Simulation summary

Calculations on a (100)-oriented surface of As2 Ba1 Pt2 [I4/mmm] (4.5 Å thick film) with HSE (remark: doubtful: it includes the strain energy of another functional's geometry) yield a surface energy of 0.86 J/m2.
With WC, we obtain for a (10-10)-oriented surface of As1 Hf1 Mo1 [P-62m] (6.1 Å thick film) (remark: doubtful: it includes the strain energy of another functional's geometry) a surface energy of 2.26 J/m2.
Calculations on a (110)-oriented surface of ordered CoGe0.2Si0.8 [P4/m] (4.5 Å thick film) with HSE (remark: doubtful: it includes the strain energy of another functional's geometry) yield a surface energy of 2.07 J/m2.
With MS-B86bl, we obtain for a (101)-oriented surface of Ge1 Hf2 [I4/mcm] (10.2 Å thick film) (remark: doubtful: it includes the strain energy of another functional's geometry) a surface energy of 2.07 J/m2.
With r²SCAN+rVV10, we obtain for a (11-20)-oriented surface of Al4 Cu2 Ni3 Pt1 [P3m1] (4.0 Å thick film) a surface energy of 1.84 J/m2.
With PET-OMat-S (machine-learned potential), we obtain for a (110)-oriented surface of Co4 Cu1 Ga5 [P4/mmm] (8.0 Å thick film) a surface energy of 1.24 J/m2.
With HSE, we obtain for a (10-10)-oriented surface of ordered ZrNi2In0.5Ga0.5 [P-3m1] (7.2 Å thick film) (remark: doubtful: it includes the strain energy of another functional's geometry) a surface energy of 2.15 J/m2.
With LDA, we obtain for a (11-20)-oriented surface of Co1 H6 Li1 Na2 [P-3m1] (5.0 Å thick film) (remark: doubtful: it includes the strain energy of another functional's geometry) a surface energy of 0.46 J/m2.
Calculations on a (100)-oriented surface of As2 Au4 Ba1 [C2/m] (12.0 Å thick film) with HSE (remark: doubtful: it includes the strain energy of another functional's geometry) yield a surface energy of 0.50 J/m2.
Calculations on the (11-20) surface of CoRhF6 [R-3] (5.0 Å film) with CHGNet 0.3.0 (machine-learned potential) yield a surface energy of 0.50 J/m2.
Calculations on a (100)-oriented surface of Al1 Ga1 Pd1 [I4mm] (10.0 Å thick film) with SevenNet-l3i5 (machine-learned potential) yield a surface energy of 1.03 J/m2.
With GGA-PBEsol, we obtain for the (010) surface of imiterite (Ag2HgS2) [P21/c] (7.9 Å film) a surface energy of 0.50 J/m2.
Calculations on the (110) surface of CaNbO4 [P-1] (11.2 Å film) with MACE-MPA-0 (machine-learned potential) yield a surface energy of 0.53 J/m2.
Calculations on a (100)-oriented surface of Mo1 N2 Ti3 [C2/m] (8.5 Å thick film) with HSE (remark: doubtful: it includes the strain energy of another functional's geometry) yield a surface energy of 1.78 J/m2.
Calculations on a (100)-oriented surface of Au6 Mn2 Pd3 [C2/m] (8.6 Å thick film) with GGA-PBEsol yield a surface energy of 1.58 J/m2.
With SCAN, we obtain for a (11-20)-oriented surface of ordered ZnS0.5Te0.5 [R3m] (6.1 Å thick film) (remark: doubtful: it includes the strain energy of another functional's geometry) a surface energy of 0.34 J/m2.
Calculations on a (001)-oriented surface of Cu1 Ge1 Ti1 [I4/mmm] (13.0 Å thick film) with r²SCAN+SOC (remark: doubtful: it includes the strain energy of another functional's geometry) yield a surface energy of 1.60 J/m2.
With BLYP, we obtain for a (110)-oriented surface of Mn1 Nb2 Pd1 [P4/mmm] (4.1 Å thick film) (remark: doubtful: it includes the strain energy of another functional's geometry) a surface energy of 1.61 J/m2.
With GGA-PBEsol, we obtain for the (10-10) surface of Sc3O [R-3c] (6.4 Å film) a surface energy of 1.34 J/m2.
Calculations on a (100)-oriented surface of Al1 Ga2 Mn3 [Cmmm] (7.6 Å thick film) with r²SCAN yield a surface energy of 1.41 J/m2.
Calculations on a (111)-oriented surface of ordered W0.5Mo0.5 [Fd-3m] (14.5 Å thick film) with PET-MAD-S 1.6 (machine-learned potential) yield a surface energy of 3.69 J/m2.
With r²SCAN+rVV10, we obtain for a (110)-oriented surface of O4 Pt1 Sn1 [I41md] (4.6 Å thick film) a surface energy of 1.91 J/m2.
With PBEsol+D3(BJ), we obtain for a (110)-oriented surface of ordered MgS0.5Se0.5 [I-42d] (6.1 Å thick film) a surface energy of 0.81 J/m2.
Calculations on a (001)-oriented surface of Al2 Ga5 Zn4 [C2/m] (12.1 Å thick film) with GGA-PBEsol yield a surface energy of 0.85 J/m2.